| Compound | Symmetry | System | Functional | Result |
|---|---|---|---|---|
| Zr2NiSi2 | C2/m | - | PET-OMat-S (machine-learned potential) | B0 153 GPa |
| InAl2P2As | P63mc | (10-10) surface, 10.4 Å film | HSE06 | calculated band-gap energy 1.57 eV |